First-principles data

formula  system  theory  principal ¹⁴N hyperfine value (smallest in size) [MHz]  principal ¹⁴N hyperfine value (middle in size) [MHz]  principal ¹⁴N hyperfine value (largest in size) [MHz]  core-polarization part of the isotropic ¹⁴N hyperfine coupling [MHz]
β-trisilicon tetranitride  N self-interstitial (N_{i}), charge +2, spin 1/2, about Cs symmetry, nucleus: N with 1 N at 1.17 Å and 1 Si at 1.74 Å, part of the defect and with the most spin  HSE06  0.49  -5.85  98.1  -35.7